Simulation summary

Compound & System & Method & Remark & Segregation energy relative to an interstitial site in bulk IrAl (negative = favourable) [eV] \\
\hline
interstitial H at the coincidence interface of IrAl(110) with O-terminated α-quartz SiO2(0001) & most stable interstitial site, one solute atom per 1.27 nm², matched at 10:6 surface cells, rotated by 0°, SiO2 strained by 1.4% and -0.6% & r²SCAN & not checked against measurements; an idealized interface, with no sites tried inside the SiO2; the partner has distorted; the host has moments that may be an artifact & -2.73 \\